Computed values

Calculations on F at an interstitial site neighboring P at a substitutional site in diamond-cubic Ge (Fd-3m) (at the experimental lattice parameters, charge state 0) with r²SCAN yield a mean QTAIM charge q(Ge) of 3 atoms 6.2 Å from the centre of the defect of -0.03 e.